First-principles data

Calculations on Y3NiGa3Sn2 in P-62m with r²SCAN yield a mean Y Bader volume of 16.7 Å^3, a mean Ni Bader volume of 17.3 Å^3, a mean Ga Bader volume of 20.5 Å^3 and a mean Sn Bader volume of 32.7 Å^3.
Calculations on Ti2Nb4Ge5 in Ibam with r²SCAN yield a mean Ti Bader volume of 10.5 Å^3, a mean Nb Bader volume of 15.6 Å^3 and a mean Ge Bader volume of 18.9 Å^3.
With r²SCAN, we obtain for BaY3Ru in Pmma a mean Ba Bader volume of 37.4 Å^3, a mean Y Bader volume of 31.1 Å^3 and a mean Ru Bader volume of 38.3 Å^3.
With r2SCAN+rVV10, we obtain for vacancy-ordered double perovskite Cs2TeI6 a mean Cs Bader volume of 40.8 Å^3, a mean Te Bader volume of 22.7 Å^3 and a mean I Bader volume of 49.1 Å^3.